Calculated properties

With DFT-r2SCAN, we obtain for Ba2ScTaS6 (P21/c) a nearest neighbours (Ta–S) of 2.44 Å, a nearest neighbours (Sc–S) of 2.55 Å and a nearest neighbours (Ba–S) of 3.16 Å.
Calculations on monoclinic F2 Li1 Nb1 O2 (No. 14) with DFT-r2SCAN yield a hole mass (along b) of 4.2 m_e, a hole mass (at 2° from c) of 4.7 m_e and a hole mass (at 2° from the normal to the bc plane) of 27 m_e.
With DFT-r2SCAN, we obtain for orthorhombic Ba3 Pd3 Sn1 (No. 63) a resistivity times mean free path along worst axis of 53.0 ×10⁻¹⁶ Ω m².
With r2SCAN+rVV10 shifted to the HSE06 gap, we obtain for monoclinic Al1 Ga1 Mg1 Se2 Te2 (No. 5) a computed onset above band gap of 0.35 eV, an onset of direct absorption at 10 per μm of 3.13 eV, a direct absorption at 589 nm of 0.00 per μm and an efficiency of an ideal solar cell 0.5 μm thick by direct absorption of 7.9 %.
With DFT-r2SCAN, we obtain for tetragonal Al2 Ca1 Ir2 (No. 127) a nearest neighbours (Ir–Al) of 2.62 Å and a nearest neighbours (Ca–Ir) of 2.85 Å.
With DFT-r2SCAN, we obtain for monoclinic Ca2 Pt2 Zn3 (No. 12) a mean Bader basin volume (Ca) of 14.1 Å³, a mean Bader basin volume (Pt) of 27.5 Å³ and a mean Bader basin volume (Zn) of 17.9 Å³.
Calculations on Pd2AuZn4 (I4/mmm) with DFT-r2SCAN yield an interband ε2 (3 eV) of 6.4 and an interband ε2 (5 eV) of 4.8.
With r2SCAN+rVV10, we obtain for CoFeSe2 (P-4m2) a mean Bader basin volume (Co) of 12.9 Å³, a mean Bader basin volume (Fe) of 12.1 Å³ and a mean Bader basin volume (Se) of 28.0 Å³.
With r2SCAN+U, we obtain for monoclinic C1 Fe1 Na2 O7 S1 (No. 11) a net magnetic moment of 0.00 μB/atom.
Calculations on orthorhombic Ba1 Ni1 Si1 (No. 62) with DFT-r2SCAN yield a formation energy of -0.53 eV/atom.
With DFT-r2SCAN, we obtain for tetragonal Ge3 Y2 (No. 127) a states at the Fermi level per eV per atom of its element (Y 4d) of 0.41, a states at the Fermi level per eV per atom of its element (Ge 4s) of 0.045 and a states at the Fermi level per eV per atom of its element (Ge 4p) of 0.21.
Calculations on tetragonal Co2 Pt1 W1 (No. 119) with DFT-r2SCAN yield a reflectance (450 nm) of 62 %, a reflectance (550 nm) of 56 %, a reflectance (633 nm) of 55 % and a reflectance (650 nm) of 56 %.
With DFT-r2SCAN, we obtain for tetragonal Fe3 Ni12 Pt1 (No. 123) a states at the Fermi level of 0.74 per eV per atom.
Calculations on tetragonal Hf4 Mg1 Zr5 (No. 123) with DFT-r2SCAN yield an interband ε2 (3 eV) of 13 and an interband ε2 (5 eV) of 8.6.
With r2SCAN+rVV10, we obtain for tetragonal Ba1 Cd1 Cl1 Sb1 (No. 129) an energy above hull of 15 meV/atom, a cohesive energy of 3.46 eV/atom, a density of 5.67 g/cm³ and a formation energy with spin-orbit coupling of -1.548 eV/atom.
Calculations on monoclinic As1 Ba1 S3 (No. 14) with r2SCAN+rVV10 yield an elastic constant (C11) of 39.5 GPa, an elastic constant (C12) of 20.8 GPa, an elastic constant (C13) of 24.1 GPa, an elastic constant (C22) of 34.3 GPa, an elastic constant (C23) of 24.8 GPa and an elastic constant (C33) of 48.5 GPa.